Calculated properties

Formula; System; Functional; Remark; Result
clean Al(111); "Mo atom (in Cl4Mo; bonded to 4 Cl, and to 4 Al of the surface) of the adsorbed product of the step MoCl5 → MoCl4* + Cl*, adsorbate coverage of 0.91 per nm²"; r2SCAN on r2SCAN+rVV10 geometries; the product may have lower forms; "Bader charge of Mo (ground state) 0.10 e; Bader charge of Mo (with the core hole, counting its charge) -0.07 e; local spin moment of Mo (ground state) 1.40 μB; local spin moment of Mo (with the core hole) 1.31 μB; adsorbate's gain of Bader electrons with the core hole (which overstates the charge transfer) 1.02"
Si; complex of the C interstitial and a substitutional Au impurity (C_i–Au_Si), charge 0, spin 3/2, about Cs symmetry, nucleus: Au with 5 Si at 2.48 to 2.64 Å, part of the defect, 3.57 Å from the atom with the most spin; DFT-HSE06; "transition-metal guests' couplings missed their lab check; a state with opposed spins is lower; the ground state is unsure; the orbital term is left out, and may be large"; "principal ¹⁹⁷Au hyperfine value (smallest in size) -6.95 MHz; principal ¹⁹⁷Au hyperfine value (middle in size) -9.10 MHz; principal ¹⁹⁷Au hyperfine value (largest in size) -25.6 MHz; core-polarization part of the isotropic ¹⁹⁷Au hyperfine coupling -1.34 MHz"
O-vacancy defect near the interface of an amorphous Al2O3 film on amorphous InGaZn4O7; 0.1 Å into the amorphous Al2O3 from interface 1, total charge +2, reaction: H in the O vacancy + H on a nearby anion → the vacancy + H2; DFT-HSE06; "one path at one site in one model; an end point may not be fully relaxed; more than one step, with one saddle converged; the path dips below its start; not checked against measurements"; forward barrier 0.46 eV
gas-phase reaction Ba(NEtMe)2 → Ba(NEtMe) + NEtMe; -; PBE0-D3(BJ); -; "Ba-N distance to the leaving ligand in the reactant 2.411 Å; total Wiberg-Mayer bond order to the leaving ligand 0.36; relaxed force constant of the bond that breaks 130 N/m; Bader charge on the leaving ligand in the reactant -0.75 e; electronic dissociation energy to unrelaxed fragments 260 kJ/mol"